Crystal	Case	Functional	Remark	Result
antipolar orthorhombic (Pbca) ZrO2 with Gd on 6.25% of the cation sites and Nb on 6.25% of the cation sites	stress-free, one quasi-random Zr28Gd2Nb2O64 cell	r2SCAN+rVV10	-	effective coordination number of O 3.4; average first-shell bond length of O 2.145 Å
polar orthorhombic (Pca21) Hf0.5Zr0.5O2 with La on 12.5% of the cation sites and compensating vacancies on 3.12% of the O sites	(111) film at 0% biaxial strain, one quasi-random Hf14Zr14La4O62 cell	r2SCAN+rVV10	-	effective coordination number of O 3.2; average first-shell bond length of O 2.145 Å
polar orthorhombic (Pca21) HfO$_{2}$ with Ga on 12.5% of the cation sites and Nb on 12.5% of the cation sites	stress-free, one quasi-random Hf24Ga4Nb4O64 cell	r2SCAN+rVV10	-	effective coordination number of O 3.2; average first-shell bond length of O 2.090 Å
monoclinic (P21/c) ZrO2 with Si on 6.25% of the cation sites and Ce on 6.25% of the cation sites	stress-free, one quasi-random Zr28Si2Ce2O64 cell	r2SCAN+rVV10	the monoclinic phase is strongly distorted	effective coordination number of O 3.0; average first-shell bond length of O 2.084 Å
Hf$_{0.5}$Zr$_{0.5}$O$_{2}$ in the antipolar Pbca structure with a cation-site Si doping level of 6.25%	clamped to the polar phase's (001) plane at +3% biaxial strain, in its own lowest orientation, one quasi-random Hf15Zr15Si2O64 cell	r2SCAN+rVV10	-	effective coordination number of O 3.0; average first-shell bond length of O 2.093 Å
polar orthorhombic (Pca21) HfO2 with La on 6.25% of the cation sites, Sc on 6.25% of the cation sites and compensating vacancies on 3.12% of the O sites	stress-free, one quasi-random Hf28La2Sc2O62 cell	r2SCAN+rVV10	-	effective coordination number of O 3.3; average first-shell bond length of O 2.132 Å
monoclinic (P21/c) Hf0.5Zr0.5O2 with Y on 6.25% of the cation sites, compensating vacancies on 1.56% of the O sites and uncompensated vacancies on 3.12% of the O sites	stress-free, one quasi-random Hf15Zr15Y2O61 cell	r2SCAN+rVV10	an electronic state is unsure	effective coordination number of O 3.4; average first-shell bond length of O 2.135 Å
antipolar orthorhombic (Pbca) Hf$_{0.5}$Zr$_{0.5}$O$_{2}$ doped with 6.25 cat.% Y, charge-compensated by oxygen vacancies on 1.56% of the O sites	clamped to the polar phase's (001) plane at 0% biaxial strain, in its own lowest orientation, one quasi-random Hf15Zr15Y2O63 cell	r2SCAN+rVV10	-	effective coordination number of O 3.4; average first-shell bond length of O 2.145 Å
t-phase Hf$_{0.5}$Zr$_{0.5}$O$_{2}$ (P42/nmc) with 6.25% Er (cation-site basis) and 1.56% compensating O vacancies (O-site basis)	clamped to the polar phase's (001) plane at -2% biaxial strain, in its own lowest orientation, one quasi-random Hf15Zr15Er2O63 cell	r2SCAN+rVV10	-	effective coordination number of O 3.5; average first-shell bond length of O 2.149 Å
co-substituted orthorhombic HfO$_{2}$ (space group Pbcn, No. 60) with cation-site occupancies of 3.12% La and 3.12% Gd and 1.56% of the O sublattice unoccupied to balance the charge	stress-free, one quasi-random Hf30LaGdO63 cell	r2SCAN+rVV10	-	effective coordination number of O 2.9; average first-shell bond length of O 2.084 Å
tetragonal (P42/nmc) Hf0.5Zr0.5O2 with Ce on 6.25% of the cation sites	clamped to the polar phase's (001) plane at -2% biaxial strain, in its own lowest orientation, one quasi-random Hf15Zr15Ce2O64 cell	r2SCAN+rVV10	-	effective coordination number of O 3.4; average first-shell bond length of O 2.152 Å
Hf$_{0.5}$Zr$_{0.5}$O$_{2}$, tetragonal, S.G. P42/nmc, 6.25% of cation sites occupied by Ge	clamped to the polar phase's (111) plane at +3% biaxial strain, in its own lowest orientation, one quasi-random Hf15Zr15Ge2O64 cell	r2SCAN+rVV10	the tetragonal cell is distorted, and is tetragonal only on average	effective coordination number of O 3.0; average first-shell bond length of O 2.098 Å
t-phase Hf$_{0.5}$Zr$_{0.5}$O$_{2}$ (P42/nmc) with 12.5% Al (cation-site basis) and 3.12% compensating O vacancies (O-site basis)	clamped to the polar phase's (001) plane at -2% biaxial strain, in its own lowest orientation, one quasi-random Hf14Zr14Al4O62 cell	r2SCAN+rVV10	the tetragonal cell is distorted, and is tetragonal only on average	effective coordination number of O 3.1; average first-shell bond length of O 2.078 Å
polar orthorhombic (Pca21) Hf$_{0.5}$Zr$_{0.5}$O$_{2}$ with Mg on 3.12% of the cation sites and compensating vacancies on 1.56% of the O sites	(001) film at -2% biaxial strain, one quasi-random Zr16Hf15MgO63 cell	r2SCAN+rVV10	-	effective coordination number of O 3.4; average first-shell bond length of O 2.118 Å
Hf$_{0.5}$Zr$_{0.5}$O$_{2}$:Ba (3.12 cat%) in the monoclinic P21/c phase with compensating V_O on 1.56% of sites	clamped to the polar phase's (111) plane at +3% biaxial strain, in its own lowest orientation, one quasi-random Zr16Hf15BaO63 cell	r2SCAN+rVV10	-	effective coordination number of O 3.3; average first-shell bond length of O 2.134 Å
tetragonal (P42/nmc) Hf0.5Zr0.5O2 with Tb on 12.5% of the cation sites and compensating vacancies on 3.12% of the O sites	stress-free, one quasi-random Hf14Zr14Tb4O62 cell	r2SCAN+rVV10	the tetragonal cell is distorted, and is tetragonal only on average; nearer to cubic than to tetragonal	effective coordination number of O 3.5; average first-shell bond length of O 2.168 Å
tetragonal (P42/nmc) Hf0.5Zr0.5O2 with Ti on 12.5% of the cation sites	stress-free, one quasi-random Hf14Zr14Ti4O64 cell	r2SCAN+rVV10	the tetragonal cell is distorted, and is tetragonal only on average	effective coordination number of O 3.0; average first-shell bond length of O 2.095 Å
polar orthorhombic (Pca21) ZrO$_{2}$ with Al on 6.25% of the cation sites and W on 3.12% of the cation sites	stress-free, one quasi-random Zr29Al2WO64 cell	r2SCAN+rVV10	-	effective coordination number of O 3.1; average first-shell bond length of O 2.106 Å
non-polar orthorhombic (Pbcn) Hf0.5Zr0.5O2 with Ti on 6.25% of the cation sites	clamped to the polar phase's (001) plane at -3% biaxial strain, in its own lowest orientation, one quasi-random Hf15Zr15Ti2O64 cell	r2SCAN+rVV10	-	effective coordination number of O 2.9; average first-shell bond length of O 2.065 Å
anion-substituted WZ Zn$_{0.67}$Mg$_{0.33}$O ([Se] = 8.33% of anions)	stress-free, one quasi-random Zn32Mg16O44Se4 cell	r2SCAN+rVV10	-	effective coordination number of O 4.0; average first-shell bond length of O 1.979 Å
non-polar orthorhombic (Pbcn) HfO2 with Al on 3.12% of the cation sites and Nb on 3.12% of the cation sites	stress-free, one quasi-random Hf30AlNbO64 cell	r2SCAN+rVV10	-	effective coordination number of O 2.9; average first-shell bond length of O 2.071 Å
Hf$_{0.5}$Zr$_{0.5}$O$_{2}$:Sr (3.12 cat%) in the monoclinic P21/c phase with compensating V_O on 1.56% of sites	clamped to the polar phase's (111) plane at -1% biaxial strain, in its own lowest orientation, one quasi-random Zr16Hf15SrO63 cell	r2SCAN+rVV10	the monoclinic phase is strongly distorted	effective coordination number of O 3.2; average first-shell bond length of O 2.124 Å
polar orthorhombic (Pca21) HfO$_{2}$ with Y on 6.25% of the cation sites and Nb on 6.25% of the cation sites	(001) film at +2% biaxial strain, one quasi-random Hf28Y2Nb2O64 cell	r2SCAN+rVV10	-	effective coordination number of O 3.3; average first-shell bond length of O 2.139 Å
Gd,F-codoped t-Hf$_{0.5}$Zr$_{0.5}$O$_{2}$ (P42/nmc) with 3.12% Gd on the cation sublattice and 1.56% F on the anion sublattice	stress-free, one quasi-random Zr16Hf15GdO63F cell	r2SCAN+rVV10	-	effective coordination number of O 3.3; average first-shell bond length of O 2.149 Å; effective coordination number of F 3.3; average first-shell bond length of F 2.266 Å
polar orthorhombic (Pca21) HfO$_{2}$ with Al on 3.12% of the cation sites and Ta on 3.12% of the cation sites	stress-free, one quasi-random Hf30AlTaO64 cell	r2SCAN+rVV10	-	effective coordination number of O 3.4; average first-shell bond length of O 2.119 Å
O-substituted wurtzite Al$_{0.75}$Sc$_{0.25}$N (anion-site fraction 6.25%) with compensating cation vacancies (cation-site fraction 2.08%)	(0001) film at +3% biaxial strain, one quasi-random Al35Sc12N45O3 cell	r2SCAN+rVV10	-	effective coordination number of O 2.7; average first-shell bond length of O 1.886 Å
polar orthorhombic (Pca21) Hf$_{0.5}$Zr$_{0.5}$O$_{2}$ with Ca on 3.12% of the cation sites and compensating vacancies on 1.56% of the O sites	(111) film at 0% biaxial strain, one quasi-random Zr16Hf15CaO63 cell	r2SCAN+rVV10	-	effective coordination number of O 3.4; average first-shell bond length of O 2.137 Å
antipolar orthorhombic (Pbca) Hf0.5Zr0.5O2 with Ba on 6.25% of the cation sites and compensating vacancies on 3.12% of the O sites	stress-free, one quasi-random Hf15Zr15Ba2O62 cell	r2SCAN+rVV10	-	effective coordination number of O 3.2; average first-shell bond length of O 2.133 Å
polar orthorhombic (Pca21) Hf$_{0.5}$Zr$_{0.5}$O$_{2}$ with La on 6.25% of the cation sites and compensating vacancies on 1.56% of the O sites	clamped to the polar phase's (001) plane at +1% biaxial strain, in its own lowest orientation, one quasi-random Hf15Zr15La2O63 cell	r2SCAN+rVV10	-	effective coordination number of O 3.3; average first-shell bond length of O 2.144 Å
(Al, Sc)-codoped HfO$_{2}$ in the antipolar Pbca structure (6.25% and 6.25% cation substitution, respectively, with compensating vacancies at 3.12% of O sites)	stress-free, one quasi-random Hf28Al2Sc2O62 cell	r2SCAN+rVV10	-	effective coordination number of O 3.3; average first-shell bond length of O 2.106 Å
monoclinic HfO$_{2}$, space group P21/c, with La on 3.12% and Nb on 3.12% of cation sites	stress-free, one quasi-random Hf30LaNbO64 cell	r2SCAN+rVV10	-	effective coordination number of O 3.4; average first-shell bond length of O 2.128 Å
polar orthorhombic (Pca21) Hf$_{0.5}$Zr$_{0.5}$O$_{2}$ with Gd on 6.25% of the cation sites and compensating vacancies on 1.56% of the O sites	clamped to the polar phase's (001) plane at -1% biaxial strain, in its own lowest orientation, one quasi-random Hf15Zr15Gd2O63 cell	r2SCAN+rVV10	-	effective coordination number of O 3.4; average first-shell bond length of O 2.133 Å